Simulation summary

## Mg<sub>3</sub>InGa<sub>12</sub> (P4/mmm)
DFT (r2SCAN) results
bandwidth of hyperbolic dispersion: 0.00 eV
mean imaginary dielectric constant ε₂ due to interband transitions at wavelengths of 800 to 2500 nm: 112

## C<sub>14</sub>H<sub>14</sub>CdCl<sub>2</sub>N<sub>2</sub>O<sub>4</sub> (P-1)
r2SCAN+rVV10 results
energy separation between the two highest valence bands: 0.02 eV